Task: estimate the HSE06 result for orthorhombic Ti4Au4AlIn3 (#44).
Answer: mixing energy relative to TiAuAl and TiAuIn in the P63/mmc structure 6.939 meV per atom

Task: estimate the SG4 result for Ti4Au4Al3In (Imm2).
Answer: mixing energy relative to TiAuAl and TiAuIn in the P63/mmc structure 7.333 meV per atom